Computed values

## NaBe$_{2}$Zn$_{2}$P$_{3}$ (space group C2/m, no. 12), R-3m order with 67% unlike pairs
PBEsol results
optical transition energy (median): 4.223 eV

## InS (space group Pnnm, no. 58)
PBEsol results
remark: doubtful: it relaxed to a cell whose proportions differ from the given one's by over 8%
effective mass of electrons: 0.24 m_e
experimental value: electron mass 0.4 m_e (orthorhombic)

## Fe$_{2}$CoAlC (space group P4/mmm, no. 123)
OFR2 results
density of states N(E) averaged over approximately E$_{F}$ ± 0.2 eV: 0.731 states/eV per atom
spin polarization P close to the Fermi level: -47.01 %
max. atomic spin moment m$_{s}$: 1.045 Bohr magnetons

## Sc$_{3}$Ni$_{2}$Cu (space group P$\bar{3}$m1, no. 164)
MACE-MPA-0 (machine-learned potential) results
volume per atom: 16.5 A^3/atom

## Ni$_{2}$SSe$_{2}$ (space group R$\bar{3}$m, no. 166), at 3 GPa
HSE06 results
density of states N(E) averaged over approximately E$_{F}$ ± 0.2 eV: 0.424 states/eV per atom

## Ti$_{3}$N$_{2}$O (space group C2/m, no. 12)
r²SCAN results
formation enthalpy: -2.22 eV atom⁻¹

## Ag$_{5}$Si (space group C2/m, no. 12)
SevenNet-l3i5 (machine-learned potential) results
lowest zone-centre optic mode frequency (negative when imaginary): 51.04 1/cm

## Sc$_{4}$CoAu$_{2}$Ga (space group R$\bar{3}$m, no. 166)
PET-OMat-S (machine-learned potential) results
lowest zone-centre optic mode frequency (negative when imaginary): 40.24 1/cm

## Ti$_{10}$Mn$_{8}$FeCu (space group I4/mmm, no. 139)
PBEsol results
lowest zone-centre optic mode frequency (negative when imaginary): 53.05 1/cm

## La$_{3}$Au$_{3}$Sb$_{4}$ (space group I$\bar{4}$3d, no. 220)
LMBJ results
remark: doubtful
effective mass of electrons: 0.40 m_e

## SnWSe$_{4}$ (space group P2/m, no. 10)
vdW-DF-cx results
remark: doubtful: it includes the strain energy of another functional's geometry
formation enthalpy: -0.28 eV atom⁻¹

## AlB2-type ZrB$_{2}$, +2% uniaxial strain along [0001]
r²SCAN results
mean transverse strain ε$_{trans}$: -0.363 %